* RuOF4* + AlH3* → AlH3F* + RuOF3* on Ru(0001): harmonic transition-state theory on r2SCAN+rVV10//rev-vdW-DF2 (remark: the same calculation in rev-vdW-DF2 missed its lab check on barriers) log10 of the forward rate constant in s⁻¹ (200 °C, per site at unit coverages) 10.9, log10 of the forward rate constant in s⁻¹ (300 °C, per site at unit coverages) 11.1, log10 of the forward rate constant in s⁻¹ (400 °C, per site at unit coverages) 11.2, log10 of the backward rate constant in s⁻¹ (300 °C, per site at unit coverages) -10.5
* the gas-phase dissociative ionization e⁻ + CoCl2(NHMe2) → CoCl(NHMe2)⁺ + Cl + 2 e⁻: B2GP-PLYP-D3(BJ)//ωB97X-D3(BJ) (remark: not checked against measurements) thermochemical threshold energy at 0 K 10.75 eV
* bcc elemental tantalum, magnesium on a lattice site (Mg_Ta): r2SCAN meta-GGA (remark: the same calculation in PBEsol missed its lab check) relaxation volume 1.6 Å³, slope of the formation energy with tensile biaxial strain in the (110) plane -19 meV/%, slope of the formation energy with tensile strain under uniaxial stress along [100] -5 meV/%
* surface reaction SiCl3CH3_ads → CH3_ads + SiCl3_ads over Mo(110): r2SCAN+rVV10//rev-vdW-DF2 (remark: not checked against measurements) reaction energy (each species adsorbed separately) -1.71 eV
* CF3C(O)2CHC(O)CF2O adsorbed on the Cu(111) surface: rev-vdW-DF2 shortest bond from adsorbate O to surface Cu 1.93 Å, shortest bond from adsorbate C to surface Cu 2.29 Å, longest O-C bond length within the adsorbate 1.42 Å, longest C-C bond length within the adsorbate 1.56 Å, longest C-F bond length within the adsorbate 1.38 Å
* gas-phase reaction GaCl2(NH2) → GaCl2 + NH2: a collision-limit estimate on CCSD(T)//PBE0-D3(BJ) (remark: not checked against measurements) log10 of an upper bound on the high-pressure rate constant in s⁻¹ (200 °C) -22.5, log10 of an upper bound on the high-pressure rate constant in s⁻¹ (300 °C) -15.4, log10 of an upper bound on the high-pressure rate constant in s⁻¹ (400 °C) -10.5
* amorphous InGaZnO4 (cooled at 3 K/ps), In atom (bonded to 6 O and 1 H; to 7 O without the defect; 2.02 Å from the defect) at an O vacancy holding one H (charge +1; as H on metal; the missing O was bonded to 3 In and 1 Zn; nearest metals In at 2.1 Å, In at 2.1 Å, In at 2.5 Å, Zn at 2.7 Å and Ga at 3.1 Å): LAK on r2SCAN geometries (remark: such values missed their lab check, which had only other elements; a learned potential made the glass) quadrupole coupling C_Q of ¹¹⁵In -72 MHz
* wurtzite Al0.83Sc0.17N with compensating vacancies on 4.17% of the cation sites and compensating vacancies on 4.17% of the N sites, stress-free, one quasi-random Al38Sc8N46 cell, uniform polarization reversal through the layered hexagonal structure: r2SCAN meta-GGA (remark: the same calculation in r2SCAN+rVV10 missed its lab check; real films switch at far lower fields) intrinsic coercive field from the path's steepest slope (forward) 16.5 MV/cm, intrinsic coercive field from the path's steepest slope (backward) 17.3 MV/cm